DFT results

With PBEsol, we obtain for the band of the antisymmetric Si-O stretch of O bonded to two Si (one mode per cell) at the reacting site before the step O-SiMe3* + SiH(NMe2)3 → O-SiH(NMe2)2* + SiMe3(NMe2) (earlier: SiMe3(NMe2) binds at O-H and loses NMe2 as HNMe2) on α-cristobalite SiO2(101) with 4.9 single silanols per nm² (1.6 nm² cell) (remark: not checked against measurements) an infrared intensity (per cell, field normal to the surface) of 300 km/mol.